Computed values

| formula | symmetry | system | theory | remark | result |
|---|---|---|---|---|---|
| InGaP6O18 | P1 | - | DFT-PBE | - | ΔE_mix vs. Cc InP3O9 and Cc GaP3O9 0.935 meV per atom |
| Sb2SeSTe | P2/m, monoclinic | - | PBEsol+D3(BJ) | - | computed energy gap 0.34 eV |
| Ga2AlP3 | P3m1, trigonal | neutral missing Al atom (VAl) (site 2 of 2), vs. pure elements, 48 atoms/cell | SevenNet-l3i5+D3(BJ) (machine-learned potential) | - | formation energy 3.51 eV |
| zincblende Sn0.5Ge0.5 | - | - | DFT-PBEsol | - | atomic volume 28.8 Å^3/atom |
| (010) ordered NbAs0.5P0.5 surface | Imm2, orthorhombic | 6.8 Å slab | DFT-PBE | doubtful: it includes the strain energy of another functional's geometry | surface energy 2.42 J m-2 |
| TiGe2O6 | C222, orthorhombic | - | DFT-PBE | - | atomic volume 18.1 Å^3/atom |
| ordered AlP0.75As0.25 | R3m, rhombohedral | - | DFT-PBE | - | elastic stiffness coefficient c13 39.63 GPa; elastic stiffness coefficient c33 156.6 GPa; elastic stiffness coefficient c44 39.85 GPa; Poisson's ratio from the Hill-averaged bulk and shear moduli 0.259; calculated Vickers hardness (empirical relation) 6.824 GPa; speed of sound (longitudinal, polycrystalline) 7.222 km/s |
| (100) TaNbO5 surface | Pmn21, orthorhombic | 9.6 Å slab | DFT-HSE06 | - | EA 3.78 eV |
| ordered Sb2S1.5Te1.5 | P1, triclinic | - | DFT-PBEsol | - | lattice constant a 4.079 Å; unit-cell parameter b 6.973 Å; c lattice constant 10.13 Å |
| zinc-blende CdSe | F-43m | In substituting for Cd, 1 in 16 | PET-OMat-S+D3(BJ) (machine-learned potential) | - | substitution energy 0.28 eV |
| (001) PtSnS surface | P213, cubic | 9.2 Å slab | DFT-PBE | - | computed min. direct gap 0.656 eV |
| HfVGe | - | thin (001)-oriented layer, ≈7-Å-thick layer with the outermost Ge substituted by Ga, indices in the ordered crystal's lattice basis | DFT-PBE | - | workfunction 3.50 eV |